Calculations on the point defect N_S (site 1 of 3) in In6Se3S5 (space group R3m) (1 in every 10 substituted) with HSE (remark: doubtful: it includes the strain energy of another functional's geometry) yield a ΔE_sub of 1.01 eV.
With r²SCAN, we obtain for the point defect Ti_Hf (3-fold site) in Hf4SeS (space group P-6m2) (1 in every 16 substituted) a ΔE_sub of 0.27 eV.
With HSE, we obtain for Y substituting for Ba in BaTiO3 (space group P21/m) (1 in 6) a ΔE_sub of -0.04 eV.
With rev-vdW-DF2, we obtain for the point defect Pb_Mo in MoW6Ta (space group Cmmm) (1 in every 4 substituted) (remark: doubtful: it includes the strain energy of another functional's geometry) a ΔE_sub of 4.16 eV.
With GGA-PBEsol, we obtain for the point defect Sn_P (site 2 of 6) in GaB2P3 (space group Cm) (1 in every 12 substituted) a ΔE_sub of 2.15 eV.
With TM, we obtain for the point defect Sn_Al in Al3NiIr2Ti3 (space group P-62m) (1 in every 9 substituted) (remark: doubtful: it includes the strain energy of another functional's geometry) a ΔE_sub of 0.19 eV.
Calculations on the point defect Ga_Sn in SnZrS3Se (space group Pmn21) (1 in every 4 substituted) with r²SCAN (remark: doubtful: it includes the strain energy of another functional's geometry) yield a ΔE_sub of 0.63 eV.
With r²SCAN, we obtain for the point defect Mo_Ta (site 1 of 2) in NbTa2TiC4 (space group P4mm) (1 in every 8 substituted) (remark: doubtful) a ΔE_sub of 1.55 eV.
Calculations on the point defect Ag_Tl in TlLi2 (space group Cmcm) (1 in every 12 substituted) with DFT-LDA (remark: doubtful: it includes the strain energy of another functional's geometry) yield a ΔE_sub of 0.45 eV.
Calculations on the point defect Sn_Al in Al2SrS4 (space group Cccm) (1 in every 12 substituted) with PET-OMat-S+D3(BJ) (machine-learned potential) yield a ΔE_sub of 2.71 eV.
With r2SCAN+D3(BJ), we obtain for Sn substituting for Mg (next to 2 Cu, 2 La and 8 Mg) in Mg4LaCu (space group P-62m) (1 in 24) (remark: doubtful) a ΔE_sub of -1.30 eV.
Calculations on the point defect Cl_Se in Nb5Se4 (space group I4/m) (1 in every 12 substituted) with DFT-LDA (remark: doubtful: it includes the strain energy of another functional's geometry) yield a ΔE_sub of 0.52 eV.
Calculations on the point defect Mg_Cu (site 1 of 2) in AlInCu2O4 (space group Pmma) (1 in every 8 substituted) with HSE (remark: doubtful: it includes the strain energy of another functional's geometry) yield a ΔE_sub of -0.47 eV.
Calculations on the point defect Li_Al in AlAgTe2 (space group I-42d) (1 in every 8 substituted) with WC (remark: doubtful: it includes the strain energy of another functional's geometry) yield a ΔE_sub of 0.77 eV.
With DFT-LDA, we obtain for the point defect Sb_Si in InSiS3 (space group P-31m) (1 in every 6 substituted) (remark: doubtful: it includes the strain energy of another functional's geometry) a ΔE_sub of 2.15 eV.
Calculations on the point defect Co_Nb in IrNb3 (space group Pm-3n) (1 in every 24 substituted) with GGA-PBEsol yield a ΔE_sub of 0.92 eV.